Formula	Symmetry	Case	Functional	Remark	Result
bixbyite In2O3	Ia-3	C on O's site next to Si on In's site	HSE06 hybrid DFT	C_O–Si_In(+5) has rearranged away from the named sites; C_O–Si_In(+5) may not be converged	net spin moment (charge +5) 0 μB
rhombohedral MgTi2(PO4)3	R-3c, No. 167	-	r2SCAN meta-GGA	-	site moments (Ti) 0.36 μB
tetragonal LaTe2 (lanthanum ditelluride)	P4/nmm, No. 129	(001) facet, Te termination above La	r2SCAN+rVV10	-	work function 4.80 eV
CuGaSe1.5S0.5	I-42d, No. 122	random substitutional alloy	r2SCAN meta-GGA	-	mean nearest neighbour distances (Cu–S) 2.29 Å; mean nearest neighbour distances (Cu–Se) 2.41 Å; mean nearest neighbour distances (Ga–S) 2.32 Å; mean nearest neighbour distances (Ga–Se) 2.42 Å
alpha-Ga4GeO8	-	(20-1) facet, O termination above Ga	r2SCAN meta-GGA	-	outer atoms move out from slab middle (O) 0.06 Å
tetragonal Ti4CrSi3	I4/mcm, No. 140	(110) facet, a half-occupied layer of Ti termination above Si and, on the other side, a half-occupied layer of Ti termination above Cr2Si2	r2SCAN meta-GGA	-	mean surface energy 2.40 J/m²; mean tensile surface stress averaged over directions 1.0 N/m
Rb2ThF6	P-62m	interstitial Rb	r2SCAN with HSE06 band edges	further charges may be stable	transition level above valence band (+1/0) 7.13 eV; transition level below conduction band (+1/0) 1.60 eV
monoclinic LiEu2IrO6	P21/c, No. 14	(001) facet, a half-occupied layer of Eu2O2 termination above 2 O, LiIr, 2 O, Eu2O2 and 2 O	r2SCAN meta-GGA	-	work function 3.25 eV
2H-WTe2	P63/mmc	Ta on W's site	r2SCAN+rVV10 with HSE06 band edges	-	unpaired electrons (charge 0) 1; unpaired electrons (charge -1) 0.00
orthorhombic ScSe5	Cmcm, No. 63	-	r2SCAN+rVV10	-	layer spacing in the crystal 7.15 Å; shortest contact between layers 3.92 Å
tetragonal Y5Sb4S	I4/m, No. 87	(110) facet, Sb termination above Y	r2SCAN+rVV10	-	work function 3.63 eV
monoclinic Ca2Pt2Al	C2/c, No. 15	(100) facet, Ca termination above Pt	r2SCAN meta-GGA	-	work function 3.20 eV